According to rev-vdW-DF2, CH3CH(CH3)OH* → CH3CH(CH2)OH* + H* on Ru(0001) at an hfac precoverage of 1.3 nm⁻² (1.59 nm² cell, hfac: hexafluoroacetylacetonate) (remark: this method missed its lab check on clean surfaces' barriers; any barrier to entering the layer is left out) has an apparent activation barrier, referenced to the gas-phase reactant of -0.82 eV.
According to r2SCAN+rVV10//rev-vdW-DF2, MoOCl4* dissociation to MoOCl3* + Cl* on Al/Mo(110) with 14.3 Al atoms/nm² (simulation cell of 1.12 nm² in the surface plane) (remark: the same calculation in rev-vdW-DF2 missed its lab check on clean surfaces' barriers) has an apparent activation barrier, referenced to the gas-phase reactant of -4.62 eV.